| crystal | system | method | remark | result |
|---|---|---|---|---|
| amorphous In-Ga-Zn oxide (In:Ga:Zn = 1:4:1) | O atom (bonded to 1 In and 2 Ga; 3.05 Å from the defect) at an O vacancy (charge +2; the missing O was bonded to 1 In, 1 Ga and 1 Zn; nearest metals Zn at 2.2 Å, In at 2.4 Å, Ga at 2.7 Å, Ga at 3.2 Å and Ga at 3.8 Å) | HSE06 on r²SCAN geometries | such values missed their lab check; a learned potential made the glass | nuclear quadrupole coupling constant C_Q of ¹⁷O 5.22 MHz |
| amorphous Ga-Zn-O with Ga:Zn = 1:2 | O atom (bonded to 4 Zn; to 5 Zn without the defect; 2.86 Å from the defect) at an O vacancy holding one H (charge +1; as H on metal; the missing O was bonded to 1 Ga and 3 Zn; nearest metals Ga at 1.9 Å, Zn at 2.0 Å, Zn at 2.5 Å, Zn at 2.6 Å and Zn at 3.5 Å) | LAK on r²SCAN geometries | such values missed their lab check; a learned potential made the glass | nuclear quadrupole coupling constant C_Q of ¹⁷O 2.30 MHz |
| amorphous indium gallium zinc oxide with an atomic ratio of In:Ga:Zn = 2:1:3 | O atom (bonded to 2 In, 1 Ga and 1 Zn; 3.28 Å from the defect) at an O vacancy (charge +2; the missing O was bonded to 1 In, 1 Ga and 2 Zn; nearest metals Zn at 2.2 Å, Ga at 2.3 Å, Zn at 2.4 Å, In at 2.6 Å and Zn at 3.4 Å) | r²SCAN | such values missed their lab check; a learned potential made the glass | nuclear quadrupole coupling constant C_Q of ¹⁷O 2.42 MHz; η<sub>Q</sub> 0.88 |
| amorphous In-Ga-O with In:Ga = 2:1 | O atom (bonded to 1 In and 2 Ga; to 2 In and 2 Ga without the defect; 3.51 Å from the defect) at interstitial H (charge -1; as a hydroxyl; nearest metals Ga at 2.5 Å, In at 2.5 Å, In at 2.9 Å, In at 2.9 Å and Ga at 2.9 Å) | HSE06 on r²SCAN geometries | such values missed their lab check; a learned potential made the glass; metals trap two of the electrons, and in HSE06 such forms are almost never as stable as charge +1; includes a lasting rearrangement of the glass | nuclear quadrupole coupling constant C_Q of ¹⁷O 5.26 MHz |
| amorphous indium gallium zinc oxide with an atomic ratio of In:Ga:Zn = 1:3:6 | O atom (bonded to 1 Ga and 2 Zn; 2.13 Å from the defect) at an O vacancy (charge +2; the missing O was bonded to 2 Ga and 2 Zn; nearest metals Zn at 2.1 Å, Ga at 2.5 Å, Zn at 2.5 Å, Ga at 3.3 Å and Ga at 3.3 Å) | LAK on r²SCAN geometries | such values missed their lab check; a learned potential made the glass; includes a lasting rearrangement of the glass | nuclear quadrupole coupling constant C_Q of ¹⁷O -3.69 MHz |
| amorphous In-Zn-O with In:Zn = 1:2 | O atom (bonded to 2 In and 1 Zn; 2.59 Å from the defect) at an O vacancy holding one H (charge -1; as H on metal; the missing O was bonded to 3 In and 1 Zn; nearest metals In at 2.2 Å, In at 2.2 Å, Zn at 2.3 Å, In at 2.3 Å and In at 3.1 Å) | LAK on r²SCAN geometries | such values missed their lab check; a learned potential made the glass; it may ionize in a larger cell; metals trap two of the electrons, and in HSE06 such forms are almost never as stable as charge +1 | nuclear quadrupole coupling constant C_Q of ¹⁷O 4.47 MHz |
| amorphous indium gallium zinc oxide with an atomic ratio of In:Ga:Zn = 3:1:1 | O atom (bonded to 3 In and 1 Ga; 2.74 Å from the defect) at interstitial H (charge +1; as a hydroxyl; nearest metals In at 2.5 Å, Ga at 2.6 Å, In at 2.7 Å, In at 2.7 Å and In at 2.7 Å) | LAK on r²SCAN geometries | such values missed their lab check; a learned potential made the glass | nuclear quadrupole coupling constant C_Q of ¹⁷O 2.22 MHz |
| amorphous indium gallium zinc oxide with an atomic ratio of In:Ga:Zn = 3:1:2 | O atom (bonded to 3 In and 1 Zn; 3.31 Å from the defect) at an O vacancy with one H 2.3 Å away (charge -1; as H on metal; the missing O was bonded to 3 In and 1 Ga; the metals nearest to the vacant site are Ga at 1.8 Å, In at 2.1 Å, In at 2.3 Å, In at 2.7 Å and Zn at 3.0 Å) | HSE06 on r²SCAN geometries | such values missed their lab check; a learned potential made the glass; the structure isn't a minimum in HSE06; it may ionize in a larger cell; metals trap two of the electrons, and in HSE06 such forms are almost never as stable as charge +1 | nuclear quadrupole coupling constant C_Q of ¹⁷O 2.96 MHz |
| amorphous Ga-Zn-O with Ga:Zn = 5:1 | O atom (bonded to 3 Ga; 3.75 Å from the defect) at an O vacancy with one H 2.0 Å away (charge -1; as H on metal; the missing O was bonded to 3 Ga; the metals nearest to the vacant site are Ga at 1.2 Å, Ga at 1.5 Å, Ga at 2.9 Å, Ga at 3.3 Å and Ga at 3.5 Å) | LAK on r²SCAN geometries | such values missed their lab check; a learned potential made the glass; metals trap two of the electrons; includes a lasting rearrangement of the glass | nuclear quadrupole coupling constant C_Q of ¹⁷O 4.21 MHz |
| amorphous In-Zn-O with In:Zn = 1:5 | O atom (bonded to 4 Zn at 1.88 to 2.13 Å), melt-quench model no. 4, without defects | LAK on r²SCAN geometries | such values missed their lab check; a learned potential made the glass | nuclear quadrupole coupling constant C_Q of ¹⁷O 3.42 MHz |
| glassy Ga<sub>2</sub>O<sub>3</sub> | O atom (bonded to 3 Ga; 2.68 Å from the defect) at an O vacancy holding two H (charge +2; as one H on metal and a hydroxyl; the missing O was bonded to 3 Ga; nearest metals Ga at 1.9 Å, Ga at 2.3 Å, Ga at 2.5 Å, Ga at 2.7 Å and Ga at 2.9 Å) | HSE06 on r²SCAN geometries | such values missed their lab check; a learned potential made the glass | nuclear quadrupole coupling constant C_Q of ¹⁷O 5.47 MHz |
| amorphous Ga-Zn oxide (Ga:Zn = 1:1) | O atom (bonded to 1 Ga and 3 Zn; 3.69 Å from the defect) at interstitial H (charge +1; as a hydroxyl; nearest metals Zn at 2.4 Å, Zn at 2.4 Å, Zn at 2.6 Å, Ga at 2.7 Å and Zn at 2.7 Å) | HSE06 on r²SCAN geometries | such values missed their lab check; a learned potential made the glass; includes a lasting rearrangement of the glass | nuclear quadrupole coupling constant C_Q of ¹⁷O -3.32 MHz |
| amorphous In-Ga-Zn oxide (In:Ga:Zn = 2:3:1) | O atom (bonded to 2 In and 1 Ga; 2.94 Å from the defect) at an O vacancy holding two H (charge 0; as two H on metals; the missing O was bonded to 2 In and 2 Ga; nearest metals Ga at 2.2 Å, In at 2.3 Å, In at 2.4 Å, Ga at 2.5 Å and In at 3.4 Å) | HSE06 on r²SCAN geometries | such values missed their lab check; a learned potential made the glass | nuclear quadrupole coupling constant C_Q of ¹⁷O 5.79 MHz |
| amorphous In-Ga-Zn oxide (In:Ga:Zn = 10:1:1) | O atom (bonded to 4 In; 3.71 Å from the defect) at interstitial H (charge +1; as a hydroxyl; nearest metals In at 2.7 Å, In at 2.7 Å, In at 2.9 Å, Zn at 3.1 Å and In at 3.1 Å) | LAK on r²SCAN geometries | such values missed their lab check; a learned potential made the glass | nuclear quadrupole coupling constant C_Q of ¹⁷O -2.17 MHz |
| amorphous indium gallium zinc oxide with an atomic ratio of In:Ga:Zn = 1:2:1 | O atom (bonded to 1 In, 2 Ga and 1 Zn; 3.75 Å from the defect) at an O vacancy holding two H (charge +2; as one H on metal and a hydroxyl; the missing O was bonded to 2 Ga and 1 Zn; nearest metals Ga at 1.6 Å, Zn at 2.7 Å, Ga at 2.8 Å, Ga at 2.8 Å and Ga at 3.1 Å) | r²SCAN | such values missed their lab check; a learned potential made the glass | nuclear quadrupole coupling constant C_Q of ¹⁷O -1.12 MHz; η<sub>Q</sub> 0.87 |
| amorphous In-Zn-O with In:Zn = 2:1 | O atom (bonded to 3 In and 1 Zn; 2.90 Å from the defect) at an O vacancy holding one H (charge -1; as H on metal; the missing O was bonded to 3 In and 1 Zn; nearest metals In at 1.9 Å, In at 2.1 Å, In at 2.6 Å, Zn at 2.7 Å and In at 2.9 Å) | r²SCAN | such values missed their lab check; a learned potential made the glass; it may ionize in a larger cell; metals trap two of the electrons, and in HSE06 such forms are almost never as stable as charge +1; the sign means little, as η is near 1 | nuclear quadrupole coupling constant C_Q of ¹⁷O 2.01 MHz; η<sub>Q</sub> 0.94 |
| amorphous Ga-Zn-O with Ga:Zn = 2:1 | O atom (bonded to 2 Ga and 1 Zn; 2.70 Å from the defect) at an O vacancy with one H 4.1 Å away (charge -1; as H on metal; the missing O was bonded to 2 Ga and 1 Zn; the metals nearest to the vacant site are Zn at 1.3 Å, Ga at 1.4 Å, Ga at 2.5 Å, Ga at 3.3 Å and Ga at 3.7 Å) | HSE06 on r²SCAN geometries | such values missed their lab check; a learned potential made the glass; metals trap two of the electrons; includes a lasting rearrangement of the glass | nuclear quadrupole coupling constant C_Q of ¹⁷O 5.05 MHz |
| amorphous In-Ga oxide (In:Ga = 1:2) | O atom (bonded to 3 In and 1 Ga; 2.69 Å from the defect) at an O vacancy (charge 0; the missing O was bonded to 3 In and 1 Ga; nearest metals Ga at 1.8 Å, In at 2.0 Å, In at 2.0 Å, In at 2.8 Å and In at 3.6 Å) | r²SCAN | such values missed their lab check; a learned potential made the glass | nuclear quadrupole coupling constant C_Q of ¹⁷O 2.69 MHz; η<sub>Q</sub> 0.19 |
| amorphous In-Zn oxide (In:Zn = 1:1) | O atom (neighbours Zn at 1.95 Å (which has 4 O), Zn at 1.96 Å (4 O), In at 2.10 Å (3 O), In at 2.51 Å (5 O); 2.86 Å from the defect) at an O vacancy (charge 0; the missing O was bonded to 1 In and 2 Zn; nearest metals In at 1.2 Å, Zn at 1.8 Å, Zn at 1.8 Å, In at 3.4 Å and Zn at 3.5 Å) | r²SCAN | such values missed their lab check; a learned potential made the glass; the sign means little, as η is near 1 | nuclear quadrupole coupling constant C_Q of ¹⁷O -2.36 MHz; η<sub>Q</sub> 0.96 |
| amorphous indium gallium zinc oxide with an atomic ratio of In:Ga:Zn = 5:1:6 | O atom (bonded to 2 In and 1 Ga; to 3 In and 1 Ga without the defect; 2.59 Å from the defect) at an O vacancy (charge +2; the missing O was bonded to 2 In and 1 Ga; nearest metals Ga at 1.8 Å, In at 2.4 Å, In at 2.6 Å, Zn at 3.2 Å and In at 3.5 Å) | LAK on r²SCAN geometries | such values missed their lab check; a learned potential made the glass | nuclear quadrupole coupling constant C_Q of ¹⁷O -5.21 MHz |
| amorphous In-Ga oxide (In:Ga = 1:5) | O atom (bonded to 3 Ga; 2.73 Å from the defect) at an O vacancy holding one H (charge -1; as H on metal; the missing O was bonded to 3 Ga; nearest metals Ga at 1.4 Å, Ga at 1.9 Å, Ga at 2.0 Å, Ga at 3.2 Å and Ga at 3.5 Å) | LAK on r²SCAN geometries | such values missed their lab check; a learned potential made the glass; metals trap two of the electrons, and in HSE06 such forms are almost never as stable as charge +1 | nuclear quadrupole coupling constant C_Q of ¹⁷O 4.90 MHz |
| amorphous In-Zn-O with In:Zn = 1:3 | O atom (bonded to 1 In and 3 Zn; to 4 Zn without the defect; 3.24 Å from the defect) at interstitial H (charge -1; as a hydroxyl; nearest metals Zn at 2.2 Å, Zn at 2.4 Å, Zn at 2.5 Å, Zn at 2.5 Å and Zn at 2.6 Å) | LAK on r²SCAN geometries | such values missed their lab check; a learned potential made the glass; it may ionize in a larger cell; metals trap two of the electrons, and in HSE06 such forms are almost never as stable as charge +1; the sign means little, as η is near 1 | nuclear quadrupole coupling constant C_Q of ¹⁷O 2.06 MHz |
| amorphous indium gallium zinc oxide with an atomic ratio of In:Ga:Zn = 5:1:3 | O atom (neighbours Ga at 1.92 Å (which has 4 O), Zn at 2.04 Å (4 O), Zn at 2.16 Å (5 O), In at 2.25 Å (5 O); 2.76 Å from the defect) at an O vacancy holding one H (charge +1; as H on metal; the missing O was bonded to 2 In and 2 Zn; nearest metals Zn at 1.8 Å, In at 2.2 Å, In at 2.2 Å, Zn at 2.9 Å and Zn at 3.5 Å) | HSE06 on r²SCAN geometries | such values missed their lab check; a learned potential made the glass | nuclear quadrupole coupling constant C_Q of ¹⁷O 2.74 MHz; η<sub>Q</sub> 0.44 |
| amorphous indium gallium zinc oxide with an atomic ratio of In:Ga:Zn = 4:1:1 | O atom (bonded to 2 In and 1 Ga; 3.16 Å from the defect) at an O vacancy (charge 0; the missing O was bonded to 2 In, 1 Ga and 1 Zn; nearest metals Zn at 1.7 Å, Ga at 1.7 Å, In at 2.4 Å, In at 2.4 Å and Ga at 3.3 Å) | r²SCAN | such values missed their lab check; a learned potential made the glass | nuclear quadrupole coupling constant C_Q of ¹⁷O 5.24 MHz; η<sub>Q</sub> 0.09 |
| glassy InGaZnO<sub>4</sub> | O atom (bonded to 1 In and 3 Ga; to 1 In and 2 Ga without the defect; 3.43 Å from the defect) at an O vacancy holding one H (charge -1; as H on metal; the missing O was bonded to 1 In, 1 Ga and 1 Zn; nearest metals Ga at 1.7 Å, Zn at 1.7 Å, In at 2.4 Å, Ga at 2.6 Å and In at 2.9 Å) | HSE06 on r²SCAN geometries | such values missed their lab check; a learned potential made the glass; it may ionize in a larger cell; metals trap two of the electrons, and in HSE06 such forms are almost never as stable as charge +1; the sign means little, as η is near 1 | nuclear quadrupole coupling constant C_Q of ¹⁷O 2.93 MHz |
| amorphous indium gallium zinc oxide with an atomic ratio of In:Ga:Zn = 1:1:4 | O atom (bonded to 2 In and 2 Zn; 3.16 Å from the defect) at an O vacancy with one H 3.6 Å away (charge -1; as H on metal; the missing O was bonded to 2 In and 2 Zn; the metals nearest to the vacant site are In at 1.8 Å, In at 2.1 Å, Zn at 2.3 Å, Zn at 2.4 Å and In at 3.5 Å) | LAK on r²SCAN geometries | such values missed their lab check; a learned potential made the glass; it may ionize in a larger cell; metals trap two of the electrons, and in HSE06 such forms are almost never as stable as charge +1 | nuclear quadrupole coupling constant C_Q of ¹⁷O 2.51 MHz |
| amorphous indium gallium zinc oxide with an atomic ratio of In:Ga:Zn = 1:1:2 | O atom (bonded to 1 In, 1 Ga and 1 Zn; 3.06 Å from the defect) at interstitial H (charge -1; as H on metal; nearest metals Zn at 1.7 Å, In at 2.0 Å, In at 2.8 Å, Zn at 3.1 Å and Ga at 3.4 Å) | LAK on r²SCAN geometries | such values missed their lab check; a learned potential made the glass; usually not the lowest form at this charge | nuclear quadrupole coupling constant C_Q of ¹⁷O 3.71 MHz |
| amorphous indium gallium zinc oxide with an atomic ratio of In:Ga:Zn = 1:3:2 | O atom (bonded to 1 Ga and 2 Zn; 2.84 Å from the defect) at interstitial H (charge -1; as H on metal; nearest metals Zn at 1.8 Å, In at 2.0 Å, Zn at 2.0 Å, Ga at 3.1 Å and Zn at 3.6 Å) | HSE06 on r²SCAN geometries | such values missed their lab check; a learned potential made the glass; usually not the lowest form at this charge; includes a lasting rearrangement of the glass | nuclear quadrupole coupling constant C_Q of ¹⁷O 4.91 MHz |
| amorphous Ga-Zn-O with Ga:Zn = 1:5 | O atom (bonded to 4 Zn; 3.55 Å from the defect) at interstitial H (charge -1; as H on metal; nearest metals Zn at 1.7 Å, Zn at 2.0 Å, Zn at 2.4 Å, Zn at 2.5 Å and Zn at 2.9 Å) | LAK on r²SCAN geometries | such values missed their lab check; a learned potential made the glass; usually not the lowest form at this charge | nuclear quadrupole coupling constant C_Q of ¹⁷O -1.86 MHz |
| amorphous In-Ga-Zn oxide (In:Ga:Zn = 3:2:1) | O atom (bonded to 2 In, 1 Ga and 1 Zn at 1.86 to 2.48 Å), defect-free, quenched sample 8 | LAK on r²SCAN geometries | such values missed their lab check; a learned potential made the glass; the sign means little, as η is near 1 | nuclear quadrupole coupling constant C_Q of ¹⁷O -3.52 MHz |
| amorphous In-Ga oxide (In:Ga = 1:1) | O atom (bonded to 2 In and 2 Ga at 1.98 to 2.54 Å), defect-free, quenched sample 5 | LAK on r²SCAN geometries | such values missed their lab check; a learned potential made the glass | nuclear quadrupole coupling constant C_Q of ¹⁷O 2.45 MHz |
| amorphous In-Ga-Zn oxide (In:Ga:Zn = 2:1:1) | O atom (bonded to 3 In and 1 Ga; 3.83 Å from the defect) at an O vacancy with one H 2.9 Å away (charge -1; as H on metal; the missing O was bonded to 2 In, 1 Ga and 1 Zn; the metals nearest to the vacant site are Ga at 1.6 Å, In at 1.9 Å, Zn at 2.3 Å, In at 2.3 Å and Zn at 3.0 Å) | r²SCAN | such values missed their lab check; a learned potential made the glass; it may ionize in a larger cell; metals trap two of the electrons, and in HSE06 such forms are almost never as stable as charge +1 | nuclear quadrupole coupling constant C_Q of ¹⁷O 2.93 MHz; η<sub>Q</sub> 0.70 |